| crystal | symmetry | case | theory | remark | result |
|---|---|---|---|---|---|
| Ba2CdAs2 | Pnma | - | the study of doping limits (r²SCAN, against HSE06's band edges) | - | p-type doping limit above the valence-band top -0.44 eV; n-type doping limit below the conduction-band bottom -0.37 eV |
| BeSiSb2 | I-42d | - | HSE | - | computed band gap 0.92 eV |
| CsSrHf6N9 | C2 | - | r²SCAN | - | formation energy -1.67 eV/atom |
| MnP-type nickel monosilicide | - | - | r²SCAN with the RPA's correction | - | mean energy of a set of vacancies with the RPA's correction 1.34 eV |
| ZrAl2Si | I4/mmm | - | r²SCAN | - | shear modulus 78 GPa; Young's modulus 192 GPa |
| TiGe2O6 | Cc | helium in an interstitial position (He_i) | r²SCAN | - | binding energy of one added He atom -0.36 eV; volume that one added He atom takes up 24.6 Å³; change of the cell's net moment with one He atom added 0.00 μB |
| Ag2Al2Sn3GeS8 | P2_1 | - | r²SCAN+rVV10 | - | bulk modulus 41 GPa |
| LiMgAlNb6O11 (0 0 1) surface | P2_1/m | - | r²SCAN | may be polar | surface energy 1.55 J/m2 |